An O atom (bonded to 1 In and 2 Ga at 1.83 to 2.14 Å) (the lower in coupling of 2 such) in amorphous In-Ga-O with In:Ga = 1:5 (quenched sample no. 5, free of defects) was studied in HSE06 on r2SCAN geometries (remark: such values missed their lab check; a learned potential made the glass), where its nuclear quadrupole coupling constant C_Q of ¹⁷O equals 4.30 MHz.